Simulation summary

[r2SCAN] VMn₂Ru [F4̄3m]: small-sphere absorption in water over the 400–700 nm range = 11 μm²/μm³, small-sphere absorption in water over the 700–1350 nm range = 5.1 μm²/μm³
[r2SCAN+U] Ca₉Y₃Co₄O₂₄ [P1]: volume = 12.4 A^3/atom
[r2SCAN] SrHfGe₂O₇ [C2]: mean Sr Bader volume = 16.8 Å3, mean Hf Bader volume = 10.2 Å3, mean Ge Bader volume = 7.9 Å3, mean O Bader volume = 15.6 Å3
[r2SCAN] Sm₂CoGe₂ [C2/m]: volume = 20.9 A^3/atom